First-principles data

We ran HSE06 on V_O with added N near the a-SiO2/a-InGaZnO4 interface (1.3 Å from interface 1 on the amorphous InGaZnO4 side) (remark: one site in one model; the passivant doesn't stay bonded at the defect; this method missed its lab check) and found that its isotropic N-14 hyperfine coupling constant of the atom with the largest spin density, charge state +4 is 19.1 MHz. When V_O+NH near the interface of amorphous HfO2 on amorphous SiO2 (0.3 Å from interface 1 on the amorphous HfO2 side) is calculated with HSE06 (remark: one site in one model; this method missed its lab check), the isotropic N-14 hyperfine coupling constant of the atom with the largest spin density, charge state +1 is 29.2 MHz.